Computed values

GGA-PBEsol predicts that a neutral Au interstitial in ThAu (Cmcm) (24-atom cell) has a density of states within about 0.4 eV of the Fermi level of 0.894 states/eV per atom.
r²SCAN predicts that the (100) surface of Ti2IrNiGe2 (Pmn21) (7.7 Å film) has a work function of 4.5 eV.
GGA-PBE gives a slab model of the (111) surface of cobalt (Co) (thickness ~10 Å, Ru replacing the outermost Co atoms) a magnetic moment of 0.8 μB/atom.
In the lab, HfO2 (phase not stated) shows a band gap of 6.0 eV (gate dielectric). HSE06@PBE predicts that the (1 0 0) facet of tetragonal hafnium oxide (7.1 Å slab) has a calculated band gap of 5.6 eV.